DFT results

crystal	space group	system	functional	remark	result	experimental value
Hg2PdTi	P4/mmm, no. 123	-	r²SCAN+SOC	not the ground state	magnetization M 0.5 μ_B/atom	-
SnAg3Sr4	Pmm2, no. 25	+1% biaxial strain in the (001) plane	DFT-PBEsol	-	density of states within about 0.2 eV of the Fermi energy 0.692 states/eV per atom; average in-plane stress (σ_xx + σ_yy)/2 (tensile > 0) 0.507 GPa	-
Si2HCl5	P21/c	-	r²SCAN+D3(BJ)	-	harmonic mean of the directional hole effective masses 2.904 m_0	-
ordered Cd0.2Mg0.8S0.4Se0.6	Imm2, no. 44	-	DFT-PBEsol	-	average volume per atom 25 A^3/atom	-
NiCoCl6	R-3m, no. 166	-	rev-vdW-DF2	-	DOS spin polarization near E_F 44.79 %; maximum atom-resolved spin moment 0.773 μ_B; configurational energy (P-31m ordering taken as zero) -0.103 meV/atom	-
MoCaO4	P4/nbm, no. 125	-	DFT-HSE06	-	lowest photon energy hν with α ≥ 10 μm⁻¹ 5.105 eV; reflectivity R(λ = 589 nm) 13.04 %; index of refraction at 589 nm 2.130; extinction coefficient κ (λ = 589 nm) 0.000; index of refraction at 193 nm 2.098; extinction coefficient κ (λ = 193 nm) 1.413	MoCaO4 (powellite, tetragonal, I41/a): refractive index = 1.974 (at 589 nm)
Ga2Al2NAs3	P-4m2	-	DFT-r2SCAN	-	lowest photon energy hν with α ≥ 10 μm⁻¹ 2.022 eV; reflectivity R(λ = 589 nm) 30.17 %; index of refraction at 589 nm 3.354; index of refraction at 193 nm 1.711; extinction coefficient κ (λ = 193 nm) 2.786	-
Mn3TaTi2	P4/mmm, no. 123	-	MACE-MPA-0 (machine-learned potential)	-	formation energy from the elements -0.3 eV per atom	-
Lu2S3	R-3m	on the lattice of Sc2S3	rev-vdW-DF2	-	lowest photon energy hν with α ≥ 10 μm⁻¹ 2.447 eV; reflectivity R(λ = 589 nm) 29.96 %; index of refraction at 589 nm 3.399; extinction coefficient κ (λ = 589 nm) 0.247; index of refraction at 193 nm 2.353; extinction coefficient κ (λ = 193 nm) 1.591	-
ordered Sn0.75Ge0.25	I-42d, no. 122	on the lattice of InSn3	rMS-RPBEl	-	density of states within about 0.2 eV of the Fermi energy 0.530 states/eV per atom	-
TiTa3Be8	Fmmm, no. 69	-	DFT-HSE06	-	theoretical energy gap 0.0 eV	-
In3Ni2	P-3m1, no. 164	+2.4% uniaxial strain along [0001]	DFT-PBEsol	-	density of states within about 0.2 eV of the Fermi energy 0.325 states/eV per atom; applied uniaxial stress (σ > 0 for tension) 4.052 GPa	-
GaCuBeSe3	Cc, no. 9	-	optB86b-vdW	doubtful: it includes the strain energy of another functional's geometry	relative energy vs. the Cm ordering with 71% heteroatomic pairs -1.051 meV/atom	-
LuBaP2O8	P-3m1, no. 164	at 8 GPa	DFT-r2SCAN	-	ΔV/V -9.006 %	-
BaAg2	Cmmm	-	DFT-HSE06	-	S-wave velocity of the polycrystalline material 1.496 km s⁻¹; Debye temperature from elastic wave velocities 158.7 K	-
MgCaRb2As2	P-4m2, no. 115	-	mBJ	-	electron effective mass m* 0.25 m_0	-